Computed values

Q: What does rev-vdW-DF2 give for SO$_2$Cl$_2$ (No. 43)?
A: The density is 2.08 g/cm³ and the energy above competing phases is -53 meV/atom.

Q: What does r²SCAN give for Cs2Ra2SnTe (P21/m)?
A: The density is 5.19 g/cm³, the energy above competing phases is 42 meV/atom and the cohesive energy is 2.53 eV/atom.

Q: What does r2SCAN+rVV10 give for Rb4InP2I (R-3m)?
A: The density is 3.28 g/cm³, the energy above competing phases is 97 meV/atom and the cohesive energy is 2.52 eV/atom.

Q: What does r²SCAN give for CaPt$_3$B$_2$ (No. 191)?
A: The density is 12.81 g/cm³, the energy above competing phases is 105 meV/atom, the cohesive energy is 5.85 eV/atom and the states at Fermi level is 0.29 per eV per atom.

Task: estimate the r²SCAN result for Ti$_4$MoB$_2$ (No. 65).
Answer: density 5.61 g/cm³, energy above competing phases 49 meV/atom, cohesive energy 5.75 eV/atom and states at Fermi level 0.98 per eV per atom

Q: What does r²SCAN give for L21 Pd$_2$MnSn?
A: The density is 9.84 g/cm³, the energy above competing phases is -5 meV/atom, the cohesive energy is 4.20 eV/atom and the states at Fermi level is 0.38 per eV per atom.

Task: estimate the r2SCAN+rVV10 result for Bi$_2$MoO$_6$ (No. 42).
Answer: density 8.24 g/cm³, energy above competing phases 15 meV/atom and cohesive energy 4.92 eV/atom
As measured, Bi2MoO6 (γ, koechlinite, Pca21) has a density of 8.26 g/cm³ (pycnometry).

Task: estimate the GGA-PBEsol result for YNiSi (No. 109).
Answer: density 5.52 g/cm³ and states at Fermi level 0.68 per eV per atom